Calculated properties

Task: estimate the r2SCAN+rVV10 result for Mo₃Se₈W in P6̄m2.
Answer: thermal pressure at 300 K (a) 1.7 MPa/K, thermal pressure at 300 K (b) 1.7 MPa/K and thermal pressure at 300 K (c) 0.62 MPa/K

Q: What does DFT (r2SCAN) give for Sr3MgGeN4 in Pnna?
A: The thermal pressure at 300 K (a) is 2.4 MPa/K, the thermal pressure at 300 K (b) is 2.1 MPa/K and the thermal pressure at 300 K (c) is 2.7 MPa/K.

Task: estimate the DFT (r2SCAN) result for CaSnZn in P6₃mc.
Answer: thermal pressure at 300 K (a) 2.5 MPa/K, thermal pressure at 300 K (b) 2.5 MPa/K and thermal pressure at 300 K (c) 3.1 MPa/K

Q: What does DFT (r2SCAN) give for SSeZn₂ in P3m1?
A: The thermal pressure at 300 K (a) is 1.6 MPa/K, the thermal pressure at 300 K (b) is 1.6 MPa/K and the thermal pressure at 300 K (c) is 1.6 MPa/K.